DFT results

bare Ru(0001), reaction SiH(NMe2)3 → Si(NMe2)3* + H* (SiH(NMe2)3 = tris(dimethylamino)silane), 1.01 nm² cell by optB88-vdW//r2SCAN+rVV10 (remark: not checked against measurements) → energy change of reaction from isolated reactants to adsorbed products -3.07 eV
zinc-blende Si0.5Ge0.5, Pt replacing Si, ordered alloy, total magnetic moment 1 μB for q = +1 and 2 μB for q = 0 by r2SCAN meta-GGA (remark: the same atoms are lower as another defect; the spin is unsure; this method missed its lab check) → (+1/0) charge transition level above the VBM 0.23 eV, (+1/0) charge transition level below the CBM 0.54 eV
reactant complex of the gas-phase oxidative addition RhCp + CH3CH2I → Rh(C2H5)CpI, S = 1 by PW6B95-D3(BJ)//ωB97X-D3(BJ) (remark: not checked against measurements) → ΔH_298 with respect to the isolated reactants -92.4 kJ/mol
a free-standing (100) film of 8 cation layers cut from tetragonal (P42/nmc) Hf0.5Zr0.5O2, indexed on a 3.6 × 3.6 × 5.2 Å cell, Hf and Zr in alternate planes, with 1 H2O taken up on each face per 37 Å² cell by one-shot HSE06 on r2SCAN+rVV10 orbitals and geometries (remark: not checked against measurements; it may have no barrier to the lower form; only metastable) → energy above the monoclinic bulk (space group P21/c), with H2O referenced to the free molecule at 0 K 302.8 meV per cation
reaction MoO2Cl2(g) + 5 SiH3N(CH3)2(g) → MoSi2(s) + 5 CH3NCH2(g) + SiCl2(g) + 2 SiO(g) + 10 H2(g) by RPBE//rev-vdW-DF2 (remark: this method missed its lab check, putting depositions too far uphill) → reaction energy without zero-point or thermal corrections 7.92 eV, ΔrG at 200 °C, pi = 1 bar for every gas -0.58 eV, ΔrG at 300 °C, pi = 1 bar for every gas -2.08 eV, ΔrG at 400 °C, pi = 1 bar for every gas -3.60 eV
nickel monoaluminide in Pm-3m, Ta replacing Ni by PBEsol on r2SCAN geometries (remark: not checked against measurements) → E_sol(Ta), μ_Ta = E_bulk(Ta), μ_Ni = E_bulk(Ni) 2.97 eV
aqueous cleavage of the Si-H bond of Si-H at a corner of a ten-atom cage cut from silicon and capped with H, as on a (111) face (a cluster model of silicon) by water, pure water, 3 explicit water molecules added, via the associative pathway by ωB97M-V/C-PCM//B3LYP-D4 (remark: this method missed its lab check) → ΔG(separated reactants → reactant complex) at 25 °C 26.6 kJ/mol, G(adduct intermediate) − G(separated reactants) at 25 °C 130.6 kJ/mol, relative Gibbs free energy of transition state 2 at 25 °C (Si–H bond cleavage plus 2 H transfers, separated reactants = 0) 157.9 kJ/mol, product-complex free energy at 25 °C, referenced to the free reactants -20.9 kJ/mol
the Σ83 (735)[11-2] symmetric tilt grain boundary in rock-salt TiN by PBEsol + Landauer transport (remark: the same calculation in r2SCAN missed its lab check on pure metals' clean boundaries) → specific resistance 1.15 fΩ m², 1 − T̄ (T̄ = mean electron transmission probability) 59.8 %, Landauer conductance per unit area 0.5189 ×10¹⁵ S/m²
am-Ga2O3, Ga atom (bonded to 5 O at 1.92 to 2.05 Å), defect-free quenched configuration #4 by r2SCAN meta-GGA (remark: such values missed their lab check; a learned potential made the glass; the sign means little, as η is near 1) → ⁷¹Ga C_Q -19.4 MHz, quadrupolar asymmetry 0.95
the aqueous cleavage of the Y-O bond of YF2(H2O)-OY(OH)2(H2O) (a cluster model of Y2O3) by HF2⁻, 3 further explicit waters, etchant at 1 mol/L, an alternative to the lowest path found, a path on which the metal first binds the new group by PBE0-D3(BJ)/SMD//B3LYP-D4 (remark: this method missed its lab check; the metal has fewer neighbors than in many solids, so may react far more easily than its film; the metal may hold too few waters; ωB97M-V's barriers on metals are below measured ones; forms with a further bridge, which can be much lower, were left out) → Gibbs free energy barrier at 25 °C (largest rise from the reactants or any preceding minimum) 37.1 kJ/mol
Mo/N-terminated (001) surface of β-phase Mo2N with a layer of adsorbed H atoms, A = 1.08 nm² by rev-vdW-DF2 → surface work function at 0.9 adsorbates/nm² 4.16 eV, mean Bader charge per adsorbate at 0.9 per nm² -0.43 e, surface work function at 3.7 adsorbates/nm² 4.18 eV, mean Bader charge per adsorbate at 3.7 per nm² -0.44 e, surface work function at 5.6 adsorbates/nm² 4.20 eV, mean Bader charge per adsorbate at 5.6 per nm² -0.44 e
amorphous In-Ga-Zn-O (In:Ga:Zn = 4:1:1), O atom (bonded to 4 In; 2.07 Å from the defect) at interstitial H (charge -1; as a hydroxyl; nearest metals In at 2.4 Å, In at 2.5 Å, In at 2.8 Å, In at 2.9 Å and In at 2.9 Å) by HSE06 on r2SCAN geometries (remark: such values missed their lab check; a learned potential made the glass; it may ionize in a larger cell; metals trap two of the electrons, and in HSE06 such forms are almost never as stable as charge +1; includes a lasting rearrangement of the glass) → ¹⁷O NMR quadrupolar coupling parameter C_Q 2.89 MHz
beta-trisilicon tetranitride, Zn in an interstitial position, charge state +2, free-carrier scattering neglected, defect concentration 1 × 10²⁰ cm⁻³ by PBEsol (partly with r2SCAN force constants) + T-matrix and Boltzmann transport (remark: the same calculation in r2SCAN missed its lab check on dopants that give free carriers; the defect's scattering is probably a little low; this method makes the pure crystal's conductivity far too high; rough, as an atom is too loosely held to be harmonic) → average inverse relaxation time for phonon-defect scattering at 2 THz 1.1 ns⁻¹, average inverse relaxation time for phonon-defect scattering at 3 THz 7.9 ns⁻¹, average inverse relaxation time for phonon-defect scattering at 4 THz 150 ns⁻¹, average inverse relaxation time for phonon-defect scattering at 6 THz 39 ns⁻¹, average inverse relaxation time for phonon-defect scattering at 8 THz 51 ns⁻¹, average inverse relaxation time for phonon-defect scattering at 12 THz 57 ns⁻¹
Al replacing one Ni atom at a depth of 0.7 Å in Ni-terminated δ-Ni2Si(100), b < a < c setting, Al relaxes off-site by BEEF-vdW on rescaled rev-vdW-DF2 geometries (remark: the same calculation in rev-vdW-DF2 missed its lab check on pure metals; the clean slab may be magnetic) → energy to replace one nickel atom with aluminum, using solid aluminum and ferromagnetic solid nickel as reservoirs 0.18 eV
gaseous IrCl, name: iridium monochloride by CCSD(T)//ωB97X-D3(BJ) (remark: not checked against measurements; includes a large, rough spin-orbit shift) → EA (vertical) 1.80 eV
Al(Me-amd)(CH3) adsorbed on Al/Rh-terminated RhAl(110), Me-amd: N,N'-dimethylacetamidinate by rev-vdW-DF2 → internal C-C bond length of the adsorbate 1.49 Å